1. Pt7Cu5 [P4mm]: r2SCAN-L density of states within about 0.4 eV of the Fermi level 0.985 states/eV per atom
2. L13 Pt3Cu: GGA-PBEsol density of states within about 0.4 eV of the Fermi level 0.959 states/eV per atom
3. C1 Ge3 Mo5 [P6_3/mcm]: r2SCAN+rVV10+SOC density of states within about 0.4 eV of the Fermi level 0.694 states/eV per atom
4. InGaAs2 [R-3m]: GGA-PBEsol density of states within about 0.4 eV of the Fermi level 0.505 states/eV per atom
5. 1T-NbS2 [P-3m1], substitutional Zn on the Nb site, Zn doping level: 25%: optB88-vdW density of states within about 0.4 eV of the Fermi level 0.351 states/eV per atom
6. C1 Nb2 Se2, substitutional P on the C site in a sheet, substitution level 1/9: r2SCAN+SOC density of states within about 0.4 eV of the Fermi level 0.217 states/eV per atom
7. Sr2PdNi3Sn4 [P-4m2]: HSEsol density of states within about 0.4 eV of the Fermi level 0.458 states/eV per atom
8. Hf1 Se3 Te3 Ti1 Zr1 [Cm]: rev-vdW-DF2 density of states within about 0.4 eV of the Fermi level 0.353 states/eV per atom, energy of mixing from HfZrTiTe6 and HfZrTiSe6 in the Cm structure 0.263 meV/atom
9. C1 Si6 [I-4m2], substitutional Ge on the Si site (site 4 of 7), Ge doping level: 8.33%: GGA-PBEsol density of states within about 0.4 eV of the Fermi level 0.066 states/eV per atom
10. Ba2 Pd1 Rh3 Sb4 [C222], substitutional As on the Sb site (site 2 of 3), substitution level 1/12: GGA-PBEsol density of states within about 0.4 eV of the Fermi level 0.642 states/eV per atom
11. Cr [Pm-3n], Mg substituting for Cr (14-fold site), 1 in 32: r²SCAN density of states within about 0.4 eV of the Fermi level 0.747 states/eV per atom
12. HfZrCN [I-4m2], neutral N vacancy, 32-atom cell: HSE density of states within about 0.4 eV of the Fermi level 0.208 states/eV per atom